Crystal  Space group  Method  Remark  Highest zone-center phonon frequency [cm⁻¹]
Pb5ZnSTe5  P3m1, trigonal  PET-OMat-S+D3(BJ) (machine-learned potential)  without LO-TO splitting  218
C28H26Pb2  P-1, triclinic  SevenNet-0+D3(BJ) (machine-learned potential)  without LO-TO splitting  3267
C18H12AgS12  P-1  rVV10  without LO-TO splitting  3016
Cu2NiAl3  P4/mmm  PET-OMat-S (machine-learned potential)  without LO-TO splitting  348
Rb3KCu2As2  Pm, monoclinic  PET-MAD-S 1.6+D3(BJ) (machine-learned potential)  without LO-TO splitting  273
ZrVCu2Pb4  P4mm, tetragonal  PET-OMat-S (machine-learned potential)  without LO-TO splitting  155
Al5N4P  I-4m2, tetragonal  MACE-MPA-0 (machine-learned potential)  without LO-TO splitting  753
FeCu7  Fm-3m, cubic  HISS  not the ground state; without LO-TO splitting  258
PbSbAsO6  P312  MACE-MPA-0 (machine-learned potential)  without LO-TO splitting  656
Ru2CuAl4  I4/mmm, tetragonal  PET-OMat-S (machine-learned potential)  without LO-TO splitting  376
AsInS2  R3m, rhombohedral  LDA  doubtful: it relaxed to a cell whose proportions differ from the given one's by over 8%; without LO-TO splitting  262
AuCuBi2O2S2  P-4m2  rev-vdW-DF2  without LO-TO splitting  429
CuCd2InS4  Cm, monoclinic  MACE-MPA-0 (machine-learned potential)  without LO-TO splitting  301
Sr4AgAu2Bi  R-3m  PET-OMat-S (machine-learned potential)  without LO-TO splitting  121
C6H18Si2Po  C2/c, monoclinic  rVV10  without LO-TO splitting  3034
Ta3Nb5  R32  MACE-MPA-0 (machine-learned potential)  without LO-TO splitting  229
indium bismuthide  Fm-3m, cubic  LDA  without LO-TO splitting  102
TiAu2Al  P4/mmm  r2SCAN  without LO-TO splitting  265
LuCo2As2  I4/mmm, tetragonal  SevenNet-l3i5 (machine-learned potential)  without LO-TO splitting  292
MnCo2Pd9  P4/mmm, tetragonal  PBEsol  without LO-TO splitting  233
SrLiSb  P6_3/mmc, hexagonal  r2SCAN  without LO-TO splitting  364
ordered GaP0.5As0.5  P-4m2, tetragonal  CHGNet 0.3.0 (machine-learned potential)  without LO-TO splitting  226
YSc2Ga2N5  R3m, rhombohedral  SevenNet-0 (machine-learned potential)  without LO-TO splitting  657
Ta2V3Rh  R-3m, rhombohedral  BLYP  without LO-TO splitting  360